First-principles data

Q: What does LAK on r²SCAN geometries give for an O atom (neighbours Ga at 1.85 Å (which has 4 O), Zn at 1.89 Å (3 O), Zn at 1.97 Å (4 O); 2.65 Å from the defect) at interstitial H (charge 0; as H on metal; nearest metals Zn at 1.7 Å, Zn at 1.7 Å, Ga at 3.1 Å, Ga at 3.2 Å and Zn at 3.4 Å) in amorphous InGaZnO4 (remark: a learned potential made the glass; the structure isn't a minimum in HSE06; this form is never the stable one in HSE06)?
A: The isotropic hyperfine interaction constant of the ¹⁷O nucleus is -12.8 MHz, the principal value of A(¹⁷O) with the smallest magnitude is 0.9 MHz, the ¹⁷O HFC tensor principal value of intermediate magnitude is 1.1 MHz and the ¹⁷O hyperfine principal value (largest in magnitude) is -40.5 MHz.